First-principles data

According to DD-RSH-CAM, substitutional F on the O site (F_O) in cubic yttria has a distance from the F atom to its nearest neighbour, Y (charge +1) of 2.36 Å, a displacement of the F atom from the lattice site (charge +1) of 0.05 Å, a distance from the F atom to its nearest neighbour, Y (charge 0) of 2.34 Å, a displacement of the F atom from the lattice site (charge 0) of 0.07 Å, a distance from the F atom to its nearest neighbour, Y (charge -1) of 2.24 Å and a displacement of the F atom from the lattice site (charge -1) of 0.31 Å.